ordered Hf0.5Ti1.5Ge (No. 107) by WC → electronic DOS in a window of about ±0.2 eV centered on the Fermi energy 0.961 states/eV per atom
osmium arsenide Os3As2 (No. 164) by optB88-vdW → electronic DOS in a window of about ±0.2 eV centered on the Fermi energy 0.764 states/eV per atom, shear modulus (VRH average) 60.20 GPa, Hill-averaged Young's modulus 164.9 GPa, elastic constant C11 317.4 GPa, elastic constant C12 202.4 GPa, elastic constant C13 161.6 GPa
LaZn intermetallic (No. 221) by LDA → electronic DOS in a window of about ±0.2 eV centered on the Fermi energy 0.986 states/eV per atom, Fermi velocity averaged over the Fermi surface 4.482 10⁵ m/s, shear modulus (VRH average) 26.92 GPa, Hill-averaged Young's modulus 69.95 GPa, elastic constant C11 77.24 GPa, elastic constant C12 48.37 GPa
Al5P3Bi2 (R3m), on the lattice of Al5P3Sb2 by PBEsol → electronic DOS in a window of about ±0.2 eV centered on the Fermi energy 0.108 states/eV per atom
Sc2RhZn intermetallic (No. 123) by PBEsol → electronic DOS in a window of about ±0.2 eV centered on the Fermi energy 0.639 states/eV per atom, shear modulus (VRH average) 45.81 GPa, Hill-averaged Young's modulus 120.7 GPa, elastic constant C11 158.0 GPa, elastic constant C12 90.27 GPa, elastic constant C13 89.45 GPa
vanadium lead oxide VPbO2 (No. 166) by PBEsol → electronic DOS in a window of about ±0.2 eV centered on the Fermi energy 1.019 states/eV per atom, Fermi velocity averaged over the Fermi surface 2.130 10⁵ m/s, spin polarization around the Fermi energy 90.02 %, maximum atom-resolved spin moment 1.478 μB
tantalum niobium carbide Ta2Nb2C3 (No. 160) by r2SCAN → electronic DOS in a window of about ±0.2 eV centered on the Fermi energy 0.272 states/eV per atom
YAg2Al intermetallic (No. 225) by r2SCAN → electronic DOS in a window of about ±0.2 eV centered on the Fermi energy 0.336 states/eV per atom, Fermi velocity averaged over the Fermi surface 7.149 10⁵ m/s, polarization-averaged intraband plasma energy 4.918 eV, directionally averaged resistivity–mean free path product 15.47 10⁻¹⁶ Ω m²
TiTa2W3 (Amm2) by HSE06 → electronic DOS in a window of about ±0.2 eV centered on the Fermi energy 0.730 states/eV per atom
TaCu intermetallic (No. 62) by r2SCAN+SOC → electronic DOS in a window of about ±0.2 eV centered on the Fermi energy 0.599 states/eV per atom
SrHgSn intermetallic (No. 186), uniaxial strain ∥ [0001]: -1% by PBEsol → electronic DOS in a window of about ±0.2 eV centered on the Fermi energy 0.134 states/eV per atom, strain-induced change in total energy 0.411 meV per atom, applied uniaxial stress (σ > 0 for tension) -0.456 GPa
Rh2Ni2Mg3In (Fmmm), -1.5% biaxial strain in the (100) plane by r2SCAN+rVV10 → electronic DOS in a window of about ±0.2 eV centered on the Fermi energy 0.230 states/eV per atom, strain-induced change in total energy 3.967 meV per atom, average in-plane stress (tensile positive) -2.902 GPa